CdSiP₂ (cadmium silicon phosphide) (space group I4̄2d) / DFT (r2SCAN) / volume 21.2 Å³ per atom
CuGaSe₂ (copper gallium diselenide) (space group I4̄2m) / DFT (r2SCAN) / static dielectric constant 10.5 [observed: CuGaSe2 (chalcopyrite, I-42d): static permittivity = 11 (300 K, directional average (2 perpendicular + parallel)/3, IR reflectivity)]
La₂ScSn₂ (space group Immm) / hybrid DFT (HSE06) (remark: without LO-TO splitting) / highest zone-center phonon frequency 239 cm⁻¹
ScAgZnAl (space group F-43m) / PBEsol+SOC / volume 16.6 Å³ per atom
Zn₂CdC₃N₆ (space group C2/m) / DFT (r2SCAN) / density 4.406 g/cm³ / mean distance to the nearest neighbour 1.480 Å / lattice constant a 5.786 Å / lattice constant b 10.02 Å / lattice constant c 5.099 Å / β of the conventional cell 112.2 °
Nb2SSe3 (space group P3m1) / DFT (LDA) / density of states within about 0.2 eV of the Fermi level 0.872 states/eV per atom
Cu₂Al₂Te₃Se (space group C2) / r2SCAN+D3(BJ)-ATM / mean electron effective mass 0.18 electron masses
GaVO₄ (gallium vanadate) (space group I4̄) / DFT-PBEsol / static dielectric constant 5.6
InSnI₂Br (space group Cm) / DFT (r2SCAN) / lattice constant a 14.86 Å / lattice constant b 4.575 Å / lattice constant c 12.45 Å / density 4.616 g/cm³ / mean distance to the nearest neighbour 3.036 Å / β of the conventional cell 105.4 °
WAuSe₄ (space group P2/m) / DFT-PBEsol / calculated band gap 0.00 eV
RuRhPtAl₃ (space group Amm2), +3% biaxial (001) strain at constant perpendicular cell length / PET-OMAD-S (machine-learned potential) (remark: without LO-TO splitting) / highest zone-center phonon frequency 325 cm⁻¹
Cd₃Ga₃As₃SeS₂ (space group Cm) / DFT-PBEsol / formation energy -0.45 eV per atom
Mg2Hg2Se3Te (space group P3m1), -1% biaxial strain in the (0001) plane / SevenNet-l3i5+D3(BJ) (machine-learned potential) / lowest optical phonon at the zone centre (negative if imaginary) 16.90 cm⁻¹
BeHgCdS₃ (space group Imm2) / DFT (r2SCAN) / mean electron effective mass 0.18 electron masses
Al₂BP₃ (space group P3m1) / AM05 / calculated smallest direct gap 1.249 eV
BeZnSe₂ (space group Pmc2₁) / DFT (r2SCAN) / lowest optical phonon at the zone centre (negative if imaginary) 63.96 cm⁻¹ / mean lattice thermal conductivity at 300 K 18.43 W/(m K) / mean lattice thermal conductivity at 300 K with a single isotope of each element 19.97 W/(m K)